Computed values

single Ru adatom on a pseudomorphic Rh overlayer two atomic layers thick on Ru(0001)
functional: RPBE
remark: not checked against measurements; functionals disagree on its spin; the added element's arrangement is assumed
adatom migration barrier for hopping in the most favourable direction: 0.319 eV

single Ru adatom on the Mo_0.75Cu_0.25 top layer of Mo(110)
functional: PBEsol
remark: not checked against measurements; the added element's arrangement is assumed
adatom migration barrier for hopping in the most favourable direction: 1.001 eV
adatom–substrate atom exchange barrier: 0.939 eV

one adsorbed Mo atom on an Al(110) substrate
functional: r2SCAN+rVV10
remark: this method missed its lab check on barriers; the adatom is metastable, as it's lower once it enters or rearranges the surface
adatom migration barrier for hopping in the most favourable direction: 0.135 eV
adatom–substrate atom exchange barrier: 0.135 eV

isolated Mo adatom on the bare MgO(100) surface
functional: r2SCAN+rVV10
remark: this method missed its lab check on barriers
adatom migration barrier for hopping in the most favourable direction: 0.150 eV

one adsorbed Ir atom on an Cu(110) substrate
functional: r2SCAN+rVV10
remark: this method missed its lab check on barriers; the adatom is metastable, as it's lower once it enters or rearranges the surface
adatom migration barrier for hopping in the most favourable direction: 0.527 eV
hopping barrier in the direction with the second-lowest diffusion barrier: 2.423 eV
adatom–substrate atom exchange barrier: 0.266 eV

isolated Pt adatom on single-layer WSe₂
functional: rev-vdW-DF2
remark: the same calculation in r2SCAN+rVV10 missed its lab check on barriers
adatom migration barrier for hopping in the most favourable direction: 0.499 eV

a single Ni adatom on Ir(111)
functional: r2SCAN+rVV10
remark: this method missed its lab check on barriers; functionals disagree on its spin
adatom migration barrier for hopping in the most favourable direction: 0.258 eV

adsorbed Ag monomer on Si(100)-(2×1) with one Cl at each end of every surface dimer
functional: r2SCAN+rVV10
remark: this method missed its lab check on barriers; may depend on the cell and k-mesh
adatom migration barrier for hopping in the most favourable direction: 0.240 eV
hopping barrier in the direction with the second-lowest diffusion barrier: 0.665 eV

one adsorbed Mn atom on an Ni(111) substrate
functional: RPBE
remark: the same calculation in r2SCAN+rVV10 missed its lab check on barriers
adatom migration barrier for hopping in the most favourable direction: 0.059 eV

isolated Ta adatom on the bare TiN(100) surface
functional: rev-vdW-DF2
remark: the same calculation in r2SCAN+rVV10 missed its lab check on barriers; the program warned about an electronic state
adatom migration barrier for hopping in the most favourable direction: 0.337 eV

single Cu adatom on the Ta_0.75Al_0.25 top layer of Ta(110)
functional: RPBE
remark: not checked against measurements; the added element's arrangement is assumed
adatom migration barrier for hopping in the most favourable direction: 0.431 eV

one adsorbed Pd atom on an Co(0001) substrate
functional: RPBE
remark: the same calculation in r2SCAN+rVV10 missed its lab check on barriers
adatom migration barrier for hopping in the most favourable direction: 0.101 eV

isolated Cr adatom on single-layer MoS₂
functional: r2SCAN+rVV10
remark: this method missed its lab check on barriers
adatom migration barrier for hopping in the most favourable direction: 0.259 eV

single adsorbed Rh atom on Rh(111) surface-alloyed with Cu to 25% of the top layer
functional: PBEsol
remark: not checked against measurements; the added element's arrangement is assumed
adatom migration barrier for hopping in the most favourable direction: 0.350 eV

one adsorbed Re atom on an W(211) substrate
functional: RPBE
remark: the same calculation in r2SCAN+rVV10 missed its lab check on barriers
adatom migration barrier for hopping in the most favourable direction: 0.882 eV

a single Pt adatom on Pt(100)
functional: RPBE
remark: the same calculation in r2SCAN+rVV10 missed its lab check on barriers
adatom migration barrier for hopping in the most favourable direction: 0.954 eV
adatom–substrate atom exchange barrier: 0.367 eV

isolated iron atom adsorbed on the graphene basal plane
functional: rev-vdW-DF2
remark: the same calculation in r2SCAN+rVV10 missed its lab check on barriers; assumes that the spin changes freely along the path; functionals disagree on its spin
adatom migration barrier for hopping in the most favourable direction: 0.411 eV

a single Rh adatom on bare NiSi(010), in the setting Pnma, whose b is the shortest axis
functional: RPBE
remark: the same calculation in r2SCAN+rVV10 missed its lab check on barriers; probably depends on the cell's size; the thin slab distorts; the surface is metastable, as it has a lower form
adatom migration barrier for hopping in the most favourable direction: 1.120 eV

a single Sb adatom on Ag(111)
functional: PBEsol
remark: the same calculation in r2SCAN+rVV10 missed its lab check on barriers
adatom migration barrier for hopping in the most favourable direction: 0.074 eV

isolated Mo adatom on single-layer MoSe₂
functional: HSE06//r2SCAN+rVV10
remark: the same calculation in r2SCAN+rVV10 missed its lab check on barriers; functionals disagree on its spin
adatom migration barrier for hopping in the most favourable direction: 0.096 eV

isolated P adatom on the bare InP(110) surface
functional: PBEsol
remark: the same calculation in r2SCAN+rVV10 missed its lab check on barriers
adatom migration barrier for hopping in the most favourable direction: 0.544 eV
hopping barrier in the direction with the second-lowest diffusion barrier: 0.860 eV

one adsorbed Cu atom on an Au(111) substrate
functional: r2SCAN+rVV10
remark: this method missed its lab check on barriers
adatom migration barrier for hopping in the most favourable direction: 0.123 eV